Formula	Case	Functional	Remark	Average cation Bader charge in cation layer 1 (counted from the positive polar surface) [e]	Average cation Bader charge in cation layer 2 (counted from the positive polar surface) [e]	Average cation Bader charge in cation layer 3 (counted from the positive polar surface) [e]	Average cation Bader charge in cation layer 4 (counted from the positive polar surface) [e]	Average cation Bader charge in cation layer 5 (counted from the positive polar surface) [e]	Average cation Bader charge in cation layer 6 (counted from the positive polar surface) [e]
a free-standing (011) film of 6 cation layers cut from polar orthorhombic (Pca21) HfO2	polar axis c, bare	r2SCAN+rVV10	not checked against measurements; it may have no barrier to the lower form; only metastable	2.56	2.64	2.65	2.66	2.64	2.61
Pca2_1 ZrO$_2$ (001) slab in vacuum (12 cation layers)	spontaneous polarization along c, (1×2) supercell, 1 O²⁻/53 Å² shifted from the − face to the + face	r2SCAN+rVV10	not checked against measurements	2.59	2.67	2.68	2.68	2.68	2.68